Task: estimate the r2SCAN result for CrFeIr2 (space group P4/mmm).
Answer: calculated band-gap energy 0.00 eV

Task: estimate the HSE06 result for monoclinic C6H6BrN5 (space group P21).
Answer: calculated band-gap energy 3.26 eV

Task: estimate the r2SCAN result for orthorhombic AuHf2C (space group Cmcm).
Answer: calculated band-gap energy 0.00 eV

Q: What does HSE06 give for cubic Sn2Ga3Ca3O12 (space group Ia-3d)?
A: The calculated band-gap energy is 0.00 eV.

Q: What does GW (G0W0@r²SCAN) give for orthorhombic SrBa3O4 (space group Cmmm)?
A: The calculated band-gap energy is 3.96 eV.

Task: estimate the r2SCAN result for orthorhombic Ni2CeLaGe4 (space group Amm2).
Answer: calculated band-gap energy 0.00 eV

Q: What does HSE06 give for tetragonal GaInZnS4 (space group I-4)?
A: The calculated band-gap energy is 3.05 eV.

Task: estimate the HSE06 result for hexagonal GST-225 (space group P-3m1).
Answer: calculated band-gap energy 0.53 eV
As measured, it has an optical gap of 0.5 eV (hexagonal).

Q: What does HSE06 give for tetragonal HoNdNa2O4 (space group I-4m2) (remark: 4f levels left out)?
A: The calculated band-gap energy is 5.29 eV.

Task: estimate the HSE06 result for rhombohedral AuKCl2 (space group R-3m).
Answer: calculated band-gap energy 4.09 eV

Task: estimate the HSE06 result for triclinic C8H13CuN5O7 (space group P-1).
Answer: calculated band-gap energy 3.66 eV

Q: What does HSE06 give for rhombohedral Y6Sr7SF30 (space group R-3)?
A: The calculated band-gap energy is 6.75 eV.

Task: estimate the r²SCAN+rVV10 result for Cs3Zr2P5S18 (space group Cc).
Answer: calculated band-gap energy 2.22 eV

Task: estimate the r²SCAN+rVV10 result for cubic cesium lead trichloride.
Answer: calculated band-gap energy 2.31 eV

Task: estimate the HSE06 result for SrLaAgS3 (space group Pnma).
Answer: calculated band-gap energy 2.44 eV

Task: estimate the HSE06 result for monoclinic Ca3Rb2Br8 (space group C2/m).
Answer: calculated band-gap energy 5.77 eV

Task: estimate the HSE06 result for CaAsSe3 (space group P1).
Answer: calculated band-gap energy 1.67 eV

Q: What does GW (G0W0@r²SCAN) give for tetragonal Sn2ZnBeAs4 (space group I-42m)?
A: The calculated band-gap energy is 0.90 eV.

Q: What does HSE06 give for tetragonal AcLaO2Te (space group I4mm)?
A: The calculated band-gap energy is 2.88 eV.

Task: estimate the HSE06 result for Ba3CePu2O9 (space group P-3m1).
Answer: calculated band-gap energy 3.18 eV

Q: What does HSE06 give for triclinic CmBr4 (space group P-1)?
A: The calculated band-gap energy is 3.16 eV.

Q: What does HSE06 give for orthorhombic La3OS3 (space group Pnma)?
A: The calculated band-gap energy is 0.19 eV.

Task: estimate the r2SCAN result for orthorhombic Zn5PdCa6 (space group Cmmm).
Answer: calculated band-gap energy 0.00 eV

Task: estimate the HSE06 result for tetragonal U2LiKS5 (space group I4/mcm).
Answer: calculated band-gap energy 1.85 eV